FeHf4(1 0 0) surface (No. 87), 7.7 Å slab
functional: MGGAC
electron work function: 3.60 eV

Sc4P3Te (No. 194), neutral phosphorus vacancy (site 1 of 2), 48-atom supercell, referenced to the pure elements
functional: HSE06
remark: doubtful: it includes the strain energy of another functional's geometry
formation energy E_f: 3.72 eV

ZrTl2Br6 (No. 12), cadmium on the thallium site, on 1 of 8 sublattice sites
functional: PBEsol
ΔE_sub: 1.48 eV

Sn2InPd8 (No. 71), neutral palladium vacancy (next to 1 In, 7 Pd and 3 Sn), 33-atom supercell, referenced to the pure elements
functional: PBEsol
formation energy E_f: 1.24 eV